Formula; Symmetry; Method; Remark; Electron band mass [m_e]
Sn3GeS8; C2; DFT-LDA; doubtful: it relaxed to a cell whose proportions differ from the given one's by over 8%; 0.25
SnIn2MgS4; I-42m; r²SCAN; -; 0.29
TiAs2O6H2; P-3; rVV10; -; 1.46
AgScSe2; P2/m; DFT-LDA; -; 0.69
NaMgCuF6; P312; r²SCAN; doubtful; 5.98
B5N3PAs; Imm2; r²SCAN+SOC; -; 0.34
ordered Ba0.5Ca0.5PtO3; Amm2; r²SCAN; doubtful; 1.16
Cd2ZnC3N6; C2/m; r²SCAN+D3(BJ)-ATM; doubtful; 0.71
Mg6Ca2SrSb6; P-31m; r²SCAN; -; 0.31
CuHg2GaTe3S; P1; HSE; -; 0.06
ordered Mg0.5Zn0.5SiO3; I222; DFT-LDA; -; 0.50
Cr3VS6; R-3; HISS; not the ground state; 0.63
ordered CaSe0.25Te0.75; R3m; GGA-PBEsol; -; 0.30
BiLaLi2Te4; P2/m; GGA-PBEsol; -; 0.26
ordered In0.25Al0.75As0.25Sb0.75; Pm; DFT-LDA; doubtful: the gap is so narrow that the bands may be inverted; 0.08
Cs2PbMnBr6; P-3m1; r²SCAN+rVV10; -; 0.99
Li2SnPbBr6; Pm; optB88-vdW; -; 0.65
MgPbSe2; P-3m1; N12-SX; -; 0.26
Ga2AlAs3; C2221; AM05; -; 0.06
In4TlBr3I2; C2/m; GGA-PBEsol; -; 0.23
Zn2HgBiI3; Pm; HSE; -; 0.07
Ga2Pb3O6; I4/mmm; r²SCAN; -; 0.42
ordered CuGaSe0.5S0.5Te; C2; HISS; -; 0.16
ZnB2O4; C2/c; GGA-PBEsol; -; 0.54
CdBe4S5; I-4m2; HSE; doubtful; 0.44
MgGe2Zn2O5; R3m; DFT-LDA; doubtful: the gap is so narrow that the bands may be inverted; 0.84
Zn2AcPN4; I-42m; PBEsol+SOC; -; 0.25
ordered AgAlS1.5Te0.5; C2; r²SCAN; -; 0.23
Mg2CdZnS4; P-4m2; GGA-PBEsol; -; 0.20
C3BrN; P21/m; r²SCAN+D3(BJ); -; 1.01
VGaBa2O6; Fm-3m; DFT-LDA; -; 1.49
SnCsP; R3m; r²SCAN; doubtful; 0.32